Relaxed structures from a DFT study of WCl5 adsorbed on bare Ti(0001)

They can include metastable forms and reference structures, such as a clean host or a free molecule. Learned potentials proposed many of the starting structures, and made any amorphous part.

A slab (Cl5Ti64W, net moment 6.5 μB), relaxed in r2SCAN+rVV10 with the first 32 atoms held:
70
Lattice="11.7103 0 0 -5.8552 10.1414 0 0 0 28" pbc="T T F"
Ti 0 1.69 5
Ti 2.928 1.69 5
Ti 5.855 1.69 5
Ti 8.783 1.69 5
Ti -1.464 4.226 5
Ti 1.464 4.226 5
Ti 4.391 4.226 5
Ti 7.319 4.226 5
Ti -2.928 6.761 5
Ti 0 6.761 5
Ti 2.928 6.761 5
Ti 5.855 6.761 5
Ti -4.391 9.296 5
Ti -1.464 9.296 5
Ti 1.464 9.296 5
Ti 4.391 9.296 5
Ti 1.464 0.845 7.313
Ti 4.391 0.845 7.313
Ti 7.319 0.845 7.313
Ti 10.246 0.845 7.313
Ti 0 3.381 7.313
Ti 2.928 3.381 7.313
Ti 5.855 3.381 7.313
Ti 8.783 3.381 7.313
Ti -1.464 5.916 7.313
Ti 1.464 5.916 7.313
Ti 4.391 5.916 7.313
Ti 7.319 5.916 7.313
Ti -2.928 8.451 7.313
Ti 0 8.451 7.313
Ti 2.928 8.451 7.313
Ti 5.855 8.451 7.313
Ti 3.039 1.741 9.692
Ti -0.105 1.782 9.657
Ti 4.359 4.235 9.732
Ti 7.337 4.2 9.743
Ti 0.002 6.748 9.714
Ti -4.372 9.162 9.652
Ti 1.508 9.264 9.749
Ti 5.847 1.609 9.765
Ti 8.788 1.648 9.776
Ti 1.476 4.153 9.812
Ti -1.451 4.258 9.754
Ti 5.828 6.703 9.784
Ti -2.912 6.792 9.826
Ti 2.964 6.788 9.764
Ti -1.544 9.317 9.823
Ti 4.485 9.349 9.767
Ti 1.411 0.918 11.59
Ti 7.308 0.833 11.925
Ti 5.834 3.355 11.886
Ti 8.82 3.369 11.936
Ti -1.412 5.942 11.938
Ti 1.479 5.967 11.915
Ti 0.022 8.441 11.905
Ti 10.341 0.848 12.025
Ti -0.03 3.421 12.018
Ti 2.96 3.393 12.018
Ti 7.339 5.84 11.992
Ti 4.35 5.853 11.955
Ti 5.918 8.393 11.998
Ti 3.02 8.492 12.005
Ti 4.341 0.844 12.094
Ti -2.985 8.51 12.176
Cl 1.454 2.321 13.756
W -4.57 9.894 13.843
Cl 4.563 9.468 13.941
Cl 7.242 7.415 13.96
Cl -2.09 9.847 14.198
Cl -4.78 10.046 16.228

A slab (Cl5Ti64W, net moment 7.4 μB), relaxed in r2SCAN+rVV10 with the first 32 atoms held:
70
Lattice="11.7103 0 0 -5.8552 10.1414 0 0 0 28" pbc="T T F"
Ti 0 1.69 5
Ti 2.928 1.69 5
Ti 5.855 1.69 5
Ti 8.783 1.69 5
Ti -1.464 4.226 5
Ti 1.464 4.226 5
Ti 4.391 4.226 5
Ti 7.319 4.226 5
Ti -2.928 6.761 5
Ti 0 6.761 5
Ti 2.928 6.761 5
Ti 5.855 6.761 5
Ti -4.391 9.296 5
Ti -1.464 9.296 5
Ti 1.464 9.296 5
Ti 4.391 9.296 5
Ti 1.464 0.845 7.313
Ti 4.391 0.845 7.313
Ti 7.319 0.845 7.313
Ti 10.246 0.845 7.313
Ti 0 3.381 7.313
Ti 2.928 3.381 7.313
Ti 5.855 3.381 7.313
Ti 8.783 3.381 7.313
Ti -1.464 5.916 7.313
Ti 1.464 5.916 7.313
Ti 4.391 5.916 7.313
Ti 7.319 5.916 7.313
Ti -2.928 8.451 7.313
Ti 0 8.451 7.313
Ti 2.928 8.451 7.313
Ti 5.855 8.451 7.313
Ti 3.037 1.723 9.626
Ti -4.364 9.18 9.646
Ti -0.097 1.74 9.669
Ti 8.775 1.656 9.735
Ti -1.447 4.231 9.731
Ti -0.003 6.709 9.734
Ti 2.884 6.776 9.72
Ti -1.471 9.297 9.704
Ti 5.928 1.717 9.828
Ti 1.477 4.109 9.796
Ti 4.337 4.202 9.816
Ti 7.225 4.297 9.794
Ti -2.907 6.725 9.835
Ti 5.84 6.814 9.818
Ti 1.48 9.337 9.76
Ti 4.498 9.327 9.797
Ti 1.384 0.902 11.608
Ti 4.374 0.81 11.939
Ti 8.705 3.414 11.854
Ti 1.489 5.84 11.924
Ti 4.344 5.943 11.906
Ti 0.051 8.366 11.896
Ti 2.989 8.455 11.916
Ti 7.393 0.841 12.005
Ti 10.199 0.911 12.027
Ti 2.842 3.243 12.047
Ti -0.089 3.373 12.041
Ti -1.422 5.853 11.966
Ti -2.882 8.527 11.988
Ti 5.806 3.4 12.076
Ti 7.29 5.973 12.083
Ti 5.933 8.584 12.062
W 2.496 0.305 13.783
Cl 0.162 1.57 13.822
Cl -1.209 9.258 13.873
Cl 4.084 2.386 13.962
Cl -4.388 7.972 13.977
Cl 2.392 0.338 16.177

A slab (Cl5Ti64W, net moment 7.8 μB), relaxed in r2SCAN+rVV10 with the first 32 atoms held:
70
Lattice="11.7103 0 0 -5.8552 10.1414 0 0 0 28" pbc="T T F"
Ti 0 1.69 5
Ti 2.928 1.69 5
Ti 5.855 1.69 5
Ti 8.783 1.69 5
Ti -1.464 4.226 5
Ti 1.464 4.226 5
Ti 4.391 4.226 5
Ti 7.319 4.226 5
Ti -2.928 6.761 5
Ti 0 6.761 5
Ti 2.928 6.761 5
Ti 5.855 6.761 5
Ti -4.391 9.296 5
Ti -1.464 9.296 5
Ti 1.464 9.296 5
Ti 4.391 9.296 5
Ti 1.464 0.845 7.313
Ti 4.391 0.845 7.313
Ti 7.319 0.845 7.313
Ti 10.246 0.845 7.313
Ti 0 3.381 7.313
Ti 2.928 3.381 7.313
Ti 5.855 3.381 7.313
Ti 8.783 3.381 7.313
Ti -1.464 5.916 7.313
Ti 1.464 5.916 7.313
Ti 4.391 5.916 7.313
Ti 7.319 5.916 7.313
Ti -2.928 8.451 7.313
Ti 0 8.451 7.313
Ti 2.928 8.451 7.313
Ti 5.855 8.451 7.313
Ti -1.44 9.169 9.623
Ti 8.768 1.627 9.748
Ti 5.973 1.715 9.707
Ti 2.819 1.78 9.691
Ti -1.437 4.222 9.7
Ti 7.276 4.258 9.717
Ti 2.95 6.766 9.687
Ti 4.441 9.258 9.743
Ti 0.003 1.679 9.788
Ti 4.373 4.135 9.813
Ti 1.494 4.239 9.791
Ti -2.973 6.713 9.771
Ti 0.024 6.809 9.799
Ti 5.903 6.793 9.767
Ti 1.415 9.313 9.824
Ti -4.312 9.382 9.766
Ti 4.324 0.868 11.639
Ti 8.777 3.385 11.844
Ti 10.217 0.817 11.892
Ti -1.44 5.869 11.939
Ti 4.414 5.947 11.889
Ti 1.532 5.981 11.89
Ti 2.969 8.418 11.899
Ti -0.051 3.43 11.959
Ti 5.911 3.376 11.983
Ti 7.288 5.851 11.964
Ti -2.857 8.428 11.959
Ti 5.961 8.49 12.003
Ti 1.49 0.852 12.09
Ti 7.334 0.854 12.099
Ti 2.927 3.402 12.118
Ti -0.07 8.568 12.14
Cl 4.548 2.289 13.826
W -1.628 9.906 13.808
Cl 1.282 2.647 13.859
Cl -1.525 7.421 13.941
Cl -4.096 9.414 14.011
Cl 0.807 9.847 14.249

A slab (Cl5Ti64W, net moment 7.7 μB), relaxed in r2SCAN+rVV10 with the first 32 atoms held:
70
Lattice="11.7103 0 0 -5.8552 10.1414 0 0 0 28" pbc="T T F"
Ti 0 1.69 5
Ti 2.928 1.69 5
Ti 5.855 1.69 5
Ti 8.783 1.69 5
Ti -1.464 4.226 5
Ti 1.464 4.226 5
Ti 4.391 4.226 5
Ti 7.319 4.226 5
Ti -2.928 6.761 5
Ti 0 6.761 5
Ti 2.928 6.761 5
Ti 5.855 6.761 5
Ti -4.391 9.296 5
Ti -1.464 9.296 5
Ti 1.464 9.296 5
Ti 4.391 9.296 5
Ti 1.464 0.845 7.313
Ti 4.391 0.845 7.313
Ti 7.319 0.845 7.313
Ti 10.246 0.845 7.313
Ti 0 3.381 7.313
Ti 2.928 3.381 7.313
Ti 5.855 3.381 7.313
Ti 8.783 3.381 7.313
Ti -1.464 5.916 7.313
Ti 1.464 5.916 7.313
Ti 4.391 5.916 7.313
Ti 7.319 5.916 7.313
Ti -2.928 8.451 7.313
Ti 0 8.451 7.313
Ti 2.928 8.451 7.313
Ti 5.855 8.451 7.313
Ti -2.81 6.83 9.633
Ti 5.748 6.833 9.633
Ti 0.012 1.67 9.743
Ti 2.926 1.672 9.74
Ti 5.814 1.711 9.725
Ti 8.831 1.713 9.728
Ti 7.325 4.077 9.675
Ti 1.468 4.228 9.735
Ti -1.549 4.249 9.767
Ti 4.485 4.249 9.765
Ti -0.002 6.725 9.846
Ti 2.934 6.727 9.848
Ti -4.39 9.245 9.756
Ti 1.468 9.212 9.789
Ti -1.436 9.314 9.796
Ti 4.366 9.312 9.796
Ti 7.322 5.871 11.582
Ti 7.321 0.832 11.823
Ti 4.409 0.882 11.933
Ti 10.235 0.881 11.935
Ti -0.023 3.398 11.901
Ti 2.959 3.401 11.899
Ti 1.475 0.861 11.955
Ti 1.464 5.837 12.025
Ti -1.572 5.854 12.002
Ti 4.502 5.853 12
Ti -2.953 8.427 12.018
Ti 5.884 8.425 12.016
Ti 5.894 3.337 12.059
Ti 8.752 3.338 12.062
Ti -0.032 8.46 12.072
Ti 2.96 8.46 12.075
W 7.322 6.933 13.737
Cl 7.319 4.39 13.938
Cl 1.464 7.556 13.856
Cl -4.394 9.391 13.938
Cl -1.938 7.189 14.066
Cl 4.87 7.188 14.062

A slab (Cl5Ti64W, net moment 9.7 μB), relaxed in rev-vdW-DF2 with the first 32 atoms held:
70
Lattice="11.6682 0 0 -5.8341 10.1049 0 0 0 27.8992" pbc="T T F"
Ti 0 1.684 4.982
Ti 2.917 1.684 4.982
Ti 5.834 1.684 4.982
Ti 8.751 1.684 4.982
Ti -1.459 4.211 4.982
Ti 1.459 4.211 4.982
Ti 4.375 4.211 4.982
Ti 7.293 4.211 4.982
Ti -2.917 6.737 4.982
Ti 0 6.737 4.982
Ti 2.917 6.737 4.982
Ti 5.834 6.737 4.982
Ti -4.375 9.262 4.982
Ti -1.459 9.262 4.982
Ti 1.459 9.262 4.982
Ti 4.375 9.262 4.982
Ti 1.459 0.842 7.287
Ti 4.375 0.842 7.287
Ti 7.293 0.842 7.287
Ti 10.209 0.842 7.287
Ti 0 3.369 7.287
Ti 2.918 3.369 7.287
Ti 5.834 3.369 7.287
Ti 8.751 3.369 7.287
Ti -1.459 5.895 7.287
Ti 1.459 5.895 7.287
Ti 4.375 5.895 7.287
Ti 7.293 5.895 7.287
Ti -2.917 8.421 7.287
Ti 0 8.421 7.287
Ti 2.918 8.421 7.287
Ti 5.834 8.421 7.287
Ti 5.836 1.604 9.641
Ti 3.043 1.731 9.633
Ti -0.119 1.798 9.572
Ti -1.431 4.258 9.643
Ti 4.303 4.253 9.619
Ti -4.371 9.134 9.564
Ti 8.724 1.647 9.677
Ti 7.338 4.201 9.656
Ti 5.818 6.639 9.684
Ti -0.019 6.748 9.66
Ti 2.986 6.801 9.7
Ti 1.491 9.239 9.66
Ti -1.54 9.278 9.737
Ti 4.436 9.329 9.703
Ti 1.458 4.112 9.773
Ti -2.913 6.776 9.754
Ti 1.381 0.925 11.501
Ti 5.81 3.362 11.73
Ti 7.274 0.829 11.803
Ti 8.82 3.362 11.819
Ti -1.422 5.881 11.843
Ti 1.485 5.973 11.8
Ti 0.047 8.438 11.827
Ti 10.29 0.871 11.935
Ti -0.079 3.417 11.948
Ti 3.013 3.386 11.923
Ti 4.355 5.82 11.863
Ti 7.314 5.816 11.901
Ti 5.872 8.339 11.875
Ti 2.958 8.49 11.928
Ti 4.444 0.868 12.002
Ti -3.007 8.538 12.045
Cl 1.498 2.347 13.66
Cl 4.523 9.41 13.83
W -4.598 9.86 13.755
Cl 7.201 7.38 13.857
Cl -2.109 9.86 14.079
Cl -4.788 10.008 16.141

A slab (Cl5Ti64W, net moment 3 μB), relaxed in vdW-DF2 with the first 32 atoms held:
70
Lattice="11.8977 0 0 -5.9488 10.3037 0 0 0 28.448" pbc="T T F"
Ti 0 1.717 5.08
Ti 2.975 1.717 5.08
Ti 5.949 1.717 5.08
Ti 8.924 1.717 5.08
Ti -1.487 4.294 5.08
Ti 1.487 4.294 5.08
Ti 4.461 4.294 5.08
Ti 7.436 4.294 5.08
Ti -2.975 6.869 5.08
Ti 0 6.869 5.08
Ti 2.975 6.869 5.08
Ti 5.949 6.869 5.08
Ti -4.461 9.445 5.08
Ti -1.487 9.445 5.08
Ti 1.487 9.445 5.08
Ti 4.461 9.445 5.08
Ti 1.487 0.859 7.43
Ti 4.461 0.859 7.43
Ti 7.436 0.859 7.43
Ti 10.41 0.859 7.43
Ti 0 3.435 7.43
Ti 2.975 3.435 7.43
Ti 5.949 3.435 7.43
Ti 8.924 3.435 7.43
Ti -1.487 6.011 7.43
Ti 1.487 6.011 7.43
Ti 4.461 6.011 7.43
Ti 7.436 6.011 7.43
Ti -2.975 8.586 7.43
Ti 0 8.586 7.43
Ti 2.975 8.586 7.43
Ti 5.949 8.586 7.43
Ti 5.944 1.651 9.826
Ti -0.109 1.819 9.776
Ti 3.094 1.751 9.835
Ti -1.457 4.327 9.823
Ti 4.407 4.319 9.796
Ti 7.475 4.297 9.85
Ti -0.025 6.877 9.839
Ti -4.459 9.34 9.757
Ti 1.528 9.408 9.844
Ti 8.907 1.689 9.859
Ti 5.949 6.793 9.889
Ti 3.026 6.922 9.869
Ti -1.545 9.462 9.935
Ti 4.506 9.495 9.917
Ti 1.493 4.197 9.972
Ti -2.99 6.905 9.953
Ti 1.407 0.933 11.783
Ti 7.417 0.83 12.002
Ti 5.933 3.42 11.97
Ti 8.988 3.425 12.043
Ti 1.501 6.095 12.033
Ti 4.427 5.925 12.054
Ti -1.453 5.979 12.056
Ti 6.016 8.534 12.135
Ti 0.065 8.579 12.06
Ti 10.47 0.891 12.176
Ti 3.095 3.45 12.152
Ti -0.094 3.483 12.182
Ti 7.451 5.913 12.166
Ti 2.995 8.602 12.179
Ti 4.56 0.885 12.251
Ti -3.067 8.718 12.264
Cl 1.541 2.523 13.983
Cl 4.474 9.569 14.128
W -4.652 10.034 14.07
Cl 7.363 7.441 14.198
Cl -2.068 10.028 14.387
Cl -4.923 10.239 16.495

A slab (Cl5Ti64W, net moment 9.8 μB), relaxed in rev-vdW-DF2 with the first 32 atoms held:
70
Lattice="11.6682 0 0 -5.8341 10.1049 0 0 0 27.8992" pbc="T T F"
Ti 0 1.684 4.982
Ti 2.917 1.684 4.982
Ti 5.834 1.684 4.982
Ti 8.751 1.684 4.982
Ti -1.459 4.211 4.982
Ti 1.459 4.211 4.982
Ti 4.375 4.211 4.982
Ti 7.293 4.211 4.982
Ti -2.917 6.737 4.982
Ti 0 6.737 4.982
Ti 2.917 6.737 4.982
Ti 5.834 6.737 4.982
Ti -4.375 9.262 4.982
Ti -1.459 9.262 4.982
Ti 1.459 9.262 4.982
Ti 4.375 9.262 4.982
Ti 1.459 0.842 7.287
Ti 4.375 0.842 7.287
Ti 7.293 0.842 7.287
Ti 10.209 0.842 7.287
Ti 0 3.369 7.287
Ti 2.918 3.369 7.287
Ti 5.834 3.369 7.287
Ti 8.751 3.369 7.287
Ti -1.459 5.895 7.287
Ti 1.459 5.895 7.287
Ti 4.375 5.895 7.287
Ti 7.293 5.895 7.287
Ti -2.917 8.421 7.287
Ti 0 8.421 7.287
Ti 2.918 8.421 7.287
Ti 5.834 8.421 7.287
Ti -2.715 6.843 9.514
Ti 5.627 6.845 9.518
Ti 7.29 4.02 9.608
Ti -1.569 4.223 9.642
Ti 4.481 4.223 9.648
Ti 0.041 1.586 9.67
Ti 2.872 1.585 9.674
Ti 5.729 1.763 9.661
Ti 8.851 1.763 9.666
Ti 1.45 4.207 9.674
Ti -4.376 9.145 9.726
Ti 1.456 9.236 9.663
Ti -1.405 9.314 9.678
Ti 4.321 9.313 9.675
Ti 0.038 6.704 9.828
Ti 2.875 6.693 9.827
Ti 7.295 5.984 11.335
Ti 7.291 0.947 11.7
Ti -0.093 3.303 11.755
Ti 3.006 3.311 11.755
Ti 1.456 0.756 11.931
Ti 4.423 0.895 11.854
Ti 10.17 0.883 11.853
Ti -1.599 5.719 11.888
Ti 4.53 5.724 11.893
Ti -2.844 8.373 11.932
Ti 5.768 8.376 11.938
Ti 0.016 8.482 11.927
Ti 2.906 8.477 11.919
Ti 1.462 5.695 11.988
Ti 5.968 3.444 12.207
Ti 8.629 3.449 12.206
W 7.302 6.594 13.603
Cl 1.466 7.487 13.72
Cl -4.367 9.084 13.838
Cl -1.946 6.953 13.983
Cl 4.884 6.951 13.993
Cl 7.301 4.119 14.26

A slab (Cl5Ti64W, net moment 2.8 μB), relaxed in vdW-DF2 with the first 32 atoms held:
70
Lattice="11.8977 0 0 -5.9488 10.3037 0 0 0 28.448" pbc="T T F"
Ti 0 1.717 5.08
Ti 2.975 1.717 5.08
Ti 5.949 1.717 5.08
Ti 8.924 1.717 5.08
Ti -1.487 4.294 5.08
Ti 1.487 4.294 5.08
Ti 4.461 4.294 5.08
Ti 7.436 4.294 5.08
Ti -2.975 6.869 5.08
Ti 0 6.869 5.08
Ti 2.975 6.869 5.08
Ti 5.949 6.869 5.08
Ti -4.461 9.445 5.08
Ti -1.487 9.445 5.08
Ti 1.487 9.445 5.08
Ti 4.461 9.445 5.08
Ti 1.487 0.859 7.43
Ti 4.461 0.859 7.43
Ti 7.436 0.859 7.43
Ti 10.41 0.859 7.43
Ti 0 3.435 7.43
Ti 2.975 3.435 7.43
Ti 5.949 3.435 7.43
Ti 8.924 3.435 7.43
Ti -1.487 6.011 7.43
Ti 1.487 6.011 7.43
Ti 4.461 6.011 7.43
Ti 7.436 6.011 7.43
Ti -2.975 8.586 7.43
Ti 0 8.586 7.43
Ti 2.975 8.586 7.43
Ti 5.949 8.586 7.43
Ti -2.771 6.967 9.718
Ti 5.743 6.967 9.723
Ti 5.848 1.788 9.841
Ti 9.021 1.789 9.844
Ti 7.434 4.095 9.811
Ti -1.597 4.299 9.838
Ti 4.564 4.296 9.843
Ti 1.486 9.404 9.838
Ti 0.046 1.62 9.857
Ti 2.924 1.624 9.859
Ti 1.484 4.287 9.856
Ti -4.462 9.315 9.938
Ti -1.449 9.489 9.863
Ti 4.418 9.487 9.859
Ti 0.03 6.826 10.027
Ti 2.939 6.823 10.023
Ti 7.441 6.107 11.603
Ti 7.436 0.95 11.908
Ti -0.078 3.376 11.986
Ti 3.049 3.382 11.99
Ti 4.505 0.907 12.072
Ti 10.371 0.896 12.071
Ti -1.613 5.822 12.146
Ti 4.596 5.827 12.149
Ti 0.018 8.67 12.141
Ti 2.961 8.664 12.137
Ti 1.487 0.783 12.168
Ti 1.488 5.805 12.217
Ti -2.895 8.525 12.178
Ti 5.873 8.528 12.18
Ti 6.053 3.476 12.415
Ti 8.827 3.479 12.42
W 7.443 6.703 13.927
Cl 1.492 7.648 13.997
Cl -4.458 9.311 14.162
Cl -1.962 7.039 14.333
Cl 4.953 7.03 14.342
Cl 7.444 4.106 14.541
